First-principles data

compound  space group  theory  result
Al3 Cr1  I4/mmm, No. 139  r²SCAN  rigidity modulus 90.0 GPa; Young's modulus E 208 GPa; Poisson coefficient 0.16; mass per unit volume 3.75 g/cm³; bulk modulus B 101 GPa; universal anisotropy index A^U 0.27
C<sub>13</sub>H<sub>11</sub>ClCuN<sub>3</sub>  Cmc2<sub>1</sub>, No. 36  r2SCAN+rVV10  cell volume per atom 9.8 A^3/atom
Sr2MnS3  Pnma  r2SCAN shifted to the HSE06 gap  photon energy hν at the 1 per micron onset of direct absorption 3.40 eV; theoretical offset of the absorption onset above the band gap 0.36 eV; photon energy hν at the 10 per micron onset of direct absorption 3.81 eV; optical absorption coefficient for vertical transitions at a wavelength of 589 nm 0.00 per μm; ideal PCE at 0.5 μm absorber thickness (direct transitions only) 1.6 %
Au3 In1 Y1  Pmmn, No. 59  r²SCAN  ρλ product along the least favorable axis 19.1 ×10⁻¹⁶ Ω m²